Computed values

Within DFT-PBEsol, In$_{4}$Ga$_{2}$SbP$_{5}$ (No. 5) is found to have a theoretical band-gap energy of 0.3 eV.

Within DFT-PBEsol, the (11-20) surface of HfTi3Bi2P2 (P3m1) (9.2 Å film) is found to have a theoretical band-gap energy of 0.0 eV.

a (110)-oriented Mg$_{4}$Ag$_{5}$Sn surface (No. 123) (7.2 Å film) was studied in MVS, where its theoretical band-gap energy equals 0.0 eV.

Within DFT-r2SCAN, NaLaTiO$_{4}$ (No. 129) is found to have a theoretical band-gap energy of 3.0 eV.